First-principles data

## a-In–Ga–Zn–O with cation ratio In:Ga:Zn = 1:2:1, O atom (bonded to 2 In and 2 Zn; 3.03 Å from the defect) at an O vacancy holding one H (charge -1; as H on metal; the missing O was bonded to 3 In and 1 Ga; nearest metals Ga at 2.3 Å, In at 2.3 Å, In at 2.4 Å, In at 2.5 Å and Zn at 3.1 Å)
HSE06 on r2SCAN geometries results
remark: such values missed their lab check; a learned potential made the glass; it may ionize in a larger cell; metals trap two of the electrons, and in HSE06 such forms are almost never as stable as charge +1; includes a lasting rearrangement of the glass
quadrupole coupling C_Q of ¹⁷O: 2.31 MHz

## orthorhombic RhSi (rhodium silicide) (Pnma), silicon atoms randomly occupying rhodium lattice sites, 12.0 per 100 lattice sites, or 24% of the Rh sites
r2SCAN on PBEsol geometries results
remark: a cell changed shape, which a film might not allow
density of states at the Fermi level: 0.25 states/(eV atom)

## ligand exchange reaction [InCl2(H2O)4]⁺ + Cl⁻ → [InCl3(H2O)3] + H2O in water
ωB97M-V/SMD//B3LYP-D4 with 12 explicit outer waters plus a DLPNO-CCSD(T) correction found without them results
remark: the same calculation in ωB97M-V/SMD missed its lab check; the method's mean absolute error on like measurements is 2.3 log units
log10 of the binding constant at 25 °C: -3.2

## amorphous InGaZnO4 of low density (5.53 g/cm³), O atom (bonded to 3 In and 1 Zn; 2.64 Å from the defect) at an O vacancy (charge 0; the missing O was bonded to 1 In, 1 Ga and 1 Zn; nearest metals Ga at 1.5 Å, Zn at 1.7 Å, In at 2.1 Å, Ga at 2.8 Å and Ga at 3.3 Å)
DFT-r2SCAN results
remark: such values missed their lab check; a learned potential made the glass
quadrupole coupling C_Q of ¹⁷O: 3.58 MHz
field-gradient asymmetry η: 0.64